Calculated properties

transition-state theory on optB88-vdW//r²SCAN+rVV10 (no better than guessing on published processes) predicts that the initial uptake of tricarbonyl(trimethylenemethane)ruthenium after the inhibitor (dimethylamino)trimethylsilane (100 Pa; a full layer wherever it stays) on Co(0001) (clean) vs. a-SiO2 (4.1 OH nm⁻²) (p_precursor = 10 Pa) (remark: r2SCAN+rVV10 missed its lab check on sticking probabilities; first steps on ideal surfaces, not a film's selectivity; one patch of a glass that a learned potential made; the limits are for a further step that takes 1 s or no time; the reference surface relaxed to a lower form; the slab has a lower form; this approach missed its lab check on selectivity; uptake on Co(0001) is rough; uptake on SiO2 is rough) has a lower limit of log10 of the uptake-rate ratio Co(0001)/SiO2 at 150 °C of 30.6, a lower limit of log10 of the uptake-rate ratio Co(0001)/SiO2 at 250 °C of 26.9, an orders of magnitude by which uptake on Co(0001) is faster than on SiO2 at 150 °C, upper limit of 35.1 and an orders of magnitude by which uptake on Co(0001) is faster than on SiO2 at 250 °C, upper limit of 31.6.